Computed values

- monoclinic Sn2SSe2Te (C2/m), neutral native selenium interstitial, 24-atom supercell, elemental reference states: DFT-r2SCAN formation energy 0.56 eV
- La2Ag4ZnGa3 (P-4m2), neutral Ga-on-Ag antisite (site 1 of 3), 30-atom cell, from the pure elements: DFT-HSE06 (remark: doubtful: it includes the strain energy of another functional's geometry) formation energy -0.82 eV
- orthorhombic Na3Sr2CaSb2Bi (Amm2), neutral strontium-on-calcium antisite defect, 36-atom supercell, elemental reference states: DFT-HSE06 (remark: doubtful: it includes the strain energy of another functional's geometry) formation energy -0.20 eV
- rhombohedral Cu2Cr3SbSe8 (R-3m), neutral copper vacancy, 28-atom supercell, elemental reference states: PET-OMat-S (machine-learned potential) formation energy 0.49 eV
- orthorhombic LaTi2AlO6 (Pmc2_1), neutral oxygen vacancy (site 1 of 4), 40-atom supercell, elemental reference states: DFT (LDA) (remark: doubtful: it includes the strain energy of another functional's geometry) formation energy 5.99 eV
- Ti7CuAl6 (P2/m), neutral Al vacancy (site 3 of 3), 28-atom cell, from the pure elements: DFT-r2SCAN formation energy 2.92 eV
- trigonal Ag5Pb2O6 (P-31m), neutral boron in an interstitial position, 26-atom supercell, elemental reference states: BEEF-vdW (remark: doubtful: it includes the strain energy of another functional's geometry) formation energy -2.71 eV
- orthorhombic SrCu (Pnma), neutral copper vacancy (site 1 of 2), in the copper-rich limit, using a cell of 32 atoms: DFT-r2SCAN formation energy 0.38 eV
- rhombohedral Ca2RhPt3 (R-3m), neutral carbon in an interstitial position, 24-atom supercell, elemental reference states: DFT-r2SCAN formation energy 2.43 eV
- monoclinic Ta2W3S5Se5 (Cm), neutral native tungsten interstitial, 30-atom supercell, elemental reference states: HSE06+D3(BJ) (remark: doubtful: it includes the strain energy of another functional's geometry) formation energy 1.35 eV
- tetragonal Fe4TiSi3 (P4/mmm), neutral silicon-on-titanium antisite defect, 32-atom supercell, elemental reference states: DFT-r2SCAN formation energy 1.21 eV
- orthorhombic Ti3AgCu4 (Pmm2), neutral titanium vacancy (next to 8 Cu and 4 Ti), 32-atom supercell, elemental reference states: N12 (remark: doubtful: it includes the strain energy of another functional's geometry) formation energy 1.89 eV
- cubic Ta3Mo5 (Im-3m), neutral tantalum-on-molybdenum antisite defect (next to 8 Mo), in the molybdenum-rich limit, using a cell of 32 atoms: r2SCAN+SOC formation energy 0.11 eV
- monoclinic Sc3PdAg3O8 (C2/m), neutral silver vacancy (site 2 of 2), 30-atom supercell, elemental reference states: DFT-HSE06 (remark: doubtful: it includes the strain energy of another functional's geometry) formation energy 1.87 eV
- zinc-blende aluminum arsenide (F-43m), neutral aluminum-on-arsenic antisite defect, in the aluminum-rich limit, using a cell of 32 atoms: DFT-r2SCAN formation energy 3.08 eV
- trigonal EuMn2As2 (P-3m1), neutral boron in an interstitial position, 30-atom supercell, elemental reference states: DFT-PBEsol formation energy 0.38 eV